DFT results

crystal & space group & system & theory & remark & result \\
\hline
BiO$_3$Y & P$\bar{3}$m1, no. 164 & - & MACE-MPA-0 (machine-learned potential) & - & E$_f$ -2.47 eV atom⁻¹ \\
Cl$_6$GaRu & R$\bar{3}$, no. 148 & +3% (0001) biaxial strain & HSE06 & - & V/N 21.8 Å³/atom \\
CaCrO2 & P4/mmm & - & PBEsol & not the ground state & magnetic moment 0.68 μB per atom \\
Zr6PtSe2 & P-62m & - & PBEsol & - & electronic DOS in a window of about ±0.2 eV centered on the Fermi energy 0.501 states/eV per atom \\